First-principles data

RPBE ΔSCF on r2SCAN+rVV10 geometries run on clean RuAl(110) slab, Cl atom (bonded to Si, and to Ru of the surface; one of 2 alike) of intact adsorbed SiH2Cl2, coverage = 1.00/nm2 (remark: not checked against measurements; at best metastable, as a reacted form is lower) finished: Cl 2p3/2 core-level shift (CLS) from Cl bound to Si in gas-phase SiH₂Cl₂ after conversion to the vacuum scale by adding the adsorbate-free surface's work function = -1.24 eV
PBEsol ΔSCF on r2SCAN+rVV10 geometries run on amorphous InGaZnO₄ bearing 6.9 OH groups per square nanometer, Cl atom (bonded to Si, and to Zn of the surface; accepting an H bond from O) of intact adsorbed SiCl4, coverage = 0.86/nm2 (remark: not checked against measurements; one small patch, and a learned potential made the glass; the surface is metastable, as it has a lower form; at best metastable, as a reacted form is lower) finished: Cl 2p3/2 binding energy shift relative to Cl bonded to Si in gas-phase SiCl₄ = -3.20 eV
r2SCAN ΔSCF on r2SCAN+rVV10 geometries run on β-Si₃N₄(0001) surface with 6.0 NH₂ and 6.0 NH groups per nm², Cl atom (in Cl4Si2; bonded to Si; Cl-Si 2.11 Å; one of 3 alike) of the adsorbed product of the step N-H* + N-Si(SiCl3)Cl2* → (N)2Si(SiCl3)Cl* + HCl (earlier: Si2Cl6 binds at N-H and loses Cl as HCl; SiCl3 = trichlorosilyl), coverage = 0.67/nm2 (remark: not checked against measurements; the product may have lower forms) finished: Cl 2p3/2 binding energy shift relative to Cl bonded to Si in gas-phase Si₂Cl₆ = -3.27 eV, initial-state component of the Cl 2p3/2 binding energy shift with respect to Cl bound to Si in gaseous Si₂Cl₆ = -2.30 eV, final-state relaxation contribution to the Cl 2p3/2 chemical shift from chlorine bonded to silicon in the free Si₂Cl₆ molecule = -0.97 eV
HSE06 ΔSCF on r2SCAN+rVV10 geometries run on fluorinated monoclinic HfO2(001), with 7.6 bridging F per nm², Cl atom (bonded to Mo) of intact adsorbed MoO2Cl2, coverage 0.95 per nm² (remark: not checked against measurements; one of several forms of this termination; the surface is metastable, as it has a lower form; partly dissociated, with a bond stretched by over 18%) finished: Cl 2p3/2 binding energy shift relative to Cl bonded to Mo in gas-phase MoO₂Cl₂ = -1.53 eV
PBEsol ΔSCF on r2SCAN+rVV10 geometries run on pristine Ir(111), Cl atom (bonded to Mo, and to Ir of the surface; Cl-Mo 2.41 Å, Cl-surface Ir 2.39 Å; one of 2 alike) of intact adsorbed MoCl5, coverage = 0.98/nm2 (remark: not checked against measurements; may be in another magnetic state) finished: Cl 2p3/2 core-level shift (CLS) from Cl bound to H in gas-phase HCl after conversion to the vacuum scale by adding the adsorbate-free surface's work function = -3.31 eV
HSE06 ΔSCF on r2SCAN+rVV10 geometries run on α-quartz SiO2(10-10) with 7.6 vicinal silanols per nm², Cl atom (in Cl3Hf; bonded to Hf; accepting an H bond from O; one of 3 alike) of the adsorbed product of the step O-H* + HfCl4 → O-HfCl3* + HCl, coverage = 0.76/nm2 (remark: not checked against measurements; the product may have lower forms) finished: Cl 2p3/2 binding energy shift relative to Cl bonded to Hf in gas-phase HfCl₄ = -1.61 eV
RPBE ΔSCF on r2SCAN+rVV10 geometries run on pristine CoSi₂(111) terminated by a complete Si–Co–Si triple layer, Cl atom (bonded to Si and Co of the surface) of reacted SiH2Cl2 (split into ClH2Si (on Co and Si) and Cl (on Co and Si)), coverage = 0.91/nm2 (remark: not checked against measurements; other products may be lower) finished: Cl 2p3/2 core-level shift (CLS) from Cl bound to Si in gas-phase SiH₂Cl₂ after conversion to the vacuum scale by adding the adsorbate-free surface's work function = -2.52 eV
PBEsol ΔSCF on r2SCAN+rVV10 geometries run on Ru(0001), with a quarter layer of O in hcp hollows (2×2), Cl atom (bonded to 3 Ru of the surface) of adsorbed atomic Cl, coverage 0.99 per nm² (remark: not checked against measurements) finished: Cl 2p3/2 core-level shift (CLS) from Cl bound to H in gas-phase HCl after conversion to the vacuum scale by adding the adsorbate-free surface's work function = -3.27 eV